First-principles data

When an O atom (bonded to 1 In, 1 Ga and 1 Zn; 3.06 Å from the defect) at an O vacancy holding one H (charge -1; as H on metal; the missing O was bonded to 2 In and 1 Ga; nearest metals Ga at 1.8 Å, In at 2.2 Å, In at 2.5 Å, Ga at 3.2 Å and In at 3.5 Å) in amorphous InGaZnO4 of low density (5.24 g/cm³) is calculated with HSE06 on r2SCAN geometries (remark: such values missed their lab check; a learned potential made the glass; metals trap two of the electrons, and in HSE06 such forms are almost never as stable as charge +1; includes a lasting rearrangement of the glass), the C_Q(¹⁷O) is 5.25 MHz.